First-principles data

formula & symmetry & system & method & calculated band gap Eg [eV] \\
\hline
MgAgI₃ & R3̄, no. 148 & - & DFT-HSE06 & 3.80 \\
Ca₃La₂ & R3̄m, no. 166 & at 4 gigapascals & DFT-HSE06 & 0.00 \\
BaPtNi & Imma, no. 74 & - & DFT (LDA) & 0.00 \\
Ti₄SnC₂Se & P6̄m2, no. 187 & - & DFT-HSE06 & 0.00 \\
CsTlCu₂Br₃Cl & P1, no. 1 & ε_biax = +2.4% in the (001) plane & DD-RSH-CAM+SOC & 5.18 \\
ScTi₃Ag₄ & I4mm, no. 107 & fixed Zr₃ScAg₄ cell & AM05 & 0.00 \\
BeCdSeTe & I212121 & - & optPBE-vdW & 1.35 \\
AlRhF6 & R-3 & -1.5% uniaxial strain along [1-100] & vdW-DF-C09 & 1.91 \\
Hf₃NbC₄ & P4/mmm, no. 123 & - & DFT-PBEsol & 0.00 \\
In₃GaAlP₅ & Cm, no. 8 & at 4 gigapascals & DFT (LDA) & 1.24 \\
YCrF₆ & R3̄, no. 148 & - & DFT-HSE06 & 5.77 \\
CsRb2Cl3 & P-3m1 & - & DFT-HSE06 & 6.17 \\
Zn₂Ge₂P₂SbAs & P1, no. 1 & ε_biax = +0.8% in the (001) plane & DFT-r2SCAN & 0.73 \\
TaMo₃ & Immm, no. 71 & +1.5% [010]/[001] shear strain & r2SCAN+D3(BJ)-ATM & 0.00 \\
Sc3Al4Ge2 & P-62m & - & AM05 & 0.00 \\
ordered ReAs₁.₅P₂.₅ & P1, no. 1 & - & DFT-HSE06 & 0.51 \\